| formula | symmetry | case | method | result |
|---|---|---|---|---|
| 4H-SiC | P63mc | vacancy of C next to a vacancy of Si, 4H polytype, charge -3, spin 1/2, on the hexagonal site of C and the quasi-cubic site of Si, about Cs symmetry, nucleus: C with 4 Si at 1.87 to 1.91 Å, 1.87 Å from the atom with the most spin | HSE06 | isotropic ¹³C hyperfine coupling a 9.69 MHz; axial ¹³C hyperfine coupling b (A∥ = a + 2b) 3.29 MHz; net spin on the atom (in its Voronoi cell) 0.033 electrons; net s spin on the atom (in its PAW sphere) 0.002 electrons; net p spin on the atom (in its PAW sphere) 0.012 electrons |
| carbon (C) | Fd-3m | single vacancy adjacent to a hydrogen interstitial, charge -2, spin 1/2, about Cs symmetry, nucleus: C with 4 C at 1.48 to 1.55 Å, 1.48 Å from the atom with the most spin, mean of 2 alike, the higher in isotropic coupling's size of 2 such | PBEsol on HSE06 geometries | isotropic ¹³C hyperfine coupling a -11.0 MHz; axial ¹³C hyperfine coupling b (A∥ = a + 2b) 0.85 MHz; net spin on the atom (in its Voronoi cell) 0.000 electrons |